DFT results

Q: What does DFT (r2SCAN) give for zirconium at the [1-10] tilt Σ11 (113) symmetric coincidence-site-lattice grain boundary in FCC Cu (replacing Cu at the most open boundary site, coverage of one solute atom per 0.85 nm²) (remark: this method missed its lab check)?
A: The segregation energy relative to a substitutional site in bulk Cu (negative = favorable segregation) is -0.45 eV.

Q: What does RPBE give for In segregated to the coincidence interface between Cu(111) and Ru(0001) (one impurity atom per 0.72 nm², near-coincidence match of 13:12 surface cells, in-plane rotation 16.1°, misfit accommodated by straining the ruthenium -2.7% and -2.7%) (remark: not checked against measurements; an idealized interface, with no sites tried inside the Ru)?
A: The lowest segregation energy, referenced to a substitutional site in bulk Cu (negative values favour segregation) is -0.34 eV.

Task: estimate the DFT (r2SCAN) result for Si at the Cu(111)/TiN(111) coincidence interface with Ti-terminated TiN (solute at an Cu site, 1.1 Å from the interface plane, 0.66 nm² of interface per solute atom, matching 4:3 surface unit cells, rotated 30°, TiN at -2.4% and -2.4% strain) (remark: not checked against measurements; an idealized interface, with no sites tried inside the TiN).
Answer: segregation energy relative to a substitutional site in bulk Cu (negative = favorable segregation) -0.59 eV

Q: What does RPBE give for Ag segregated to the coincidence interface between Cu(111) and Ti(0001) (one impurity atom per 0.66 nm², near-coincidence match of 4:3 surface cells, in-plane rotation 30°, misfit accommodated by straining the titanium -0.6% and -0.6%) (remark: not checked against measurements; an idealized interface, with no sites tried inside the Ti)?
A: The lowest segregation energy, referenced to a substitutional site in bulk Cu (negative values favour segregation) is -0.10 eV.

Q: What does DFT (PBEsol) give for chlorine at the coincidence interface joining the (111) face of copper to the tantalum-terminated (0001) face of trigonal Ta2N (one solute atom per 0.72 nm², with Ta2N strained -1.2% and -1.2% to fit a 13:9 surface-cell match at 13.9° rotation) (remark: not checked against measurements; an idealized interface, with no sites tried inside the Ta2N)?
A: The lowest segregation energy, referenced to a substitutional site in bulk Cu (negative values favour segregation) is -0.38 eV.

Task: estimate the DFT (r2SCAN) result for Ag at the Cu(111)/β-Si3N4(0001) coincidence interface (most open Cu site, solute density 1/0.50 nm⁻², coincidence cell 9:1, twist 0°, ε(Si3N4) = -0.3%, -0.3%) (remark: not checked against measurements; an idealized interface, with no sites tried inside the Si3N4).
Answer: segregation energy relative to a substitutional site in bulk Cu (negative = favorable segregation) -0.29 eV

Task: estimate the RPBE result for Ag at the coincidence interface of Cu(111) with N-terminated WC-type TaN(0001) (one solute atom per 0.66 nm², matched at 4:3 surface cells, rotated by 30°, TaN strained by -0.6% and -0.6%) (remark: not checked against measurements; an idealized interface, with no sites tried inside the TaN).
Answer: lowest segregation energy, referenced to a substitutional site in bulk Cu (negative values favour segregation) -0.09 eV

Q: What does DFT (r2SCAN) give for Co segregant at the O-terminated Cu(111)/SiO2(0001) coincidence interface (SiO2 as α-quartz) (one solute atom per 0.66 nm², with SiO2 strained 2.8% and 2.8% to fit a 4:1 surface-cell match at 0° rotation) (remark: not checked against measurements; an idealized interface, with no sites tried inside the SiO2)?
A: The lowest segregation energy, referenced to a substitutional site in bulk Cu (negative values favour segregation) is -0.35 eV.

Q: What does DFT (r2SCAN) give for Al at the coincidence interface between Cu(111) and bcc Ta(110) (substituting on the most open Cu site, one solute atom per 0.78 nm², matched at 14:10 surface cells, rotated by 10.2°, Ta strained by 3.1% and -2.7%) (remark: not checked against measurements; an idealized interface, with no sites tried inside the Ta)?
A: The segregation energy relative to a substitutional site in bulk Cu (negative = favorable segregation) is -0.10 eV.

Q: What does DFT (r2SCAN) give for Zr at the coincidence interface of Cu(111) with Si-terminated 3C-SiC(111) (one solute atom per 0.72 nm², matched at 13:9 surface cells, rotated by 13.9°, SiC strained by -1.4% and -1.4%) (remark: not checked against measurements; an idealized interface, with no sites tried inside the SiC)?
A: The lowest segregation energy, referenced to a substitutional site in bulk Cu (negative values favour segregation) is -1.07 eV.